Task: estimate the PBEsol result for hexagonal WO3 (P6/mmm) (+1.12% shear strain between [1-100] and [0001]) (remark: doubtful).
Answer: hole effective mass (harmonic mean over directions) 1.866 m_e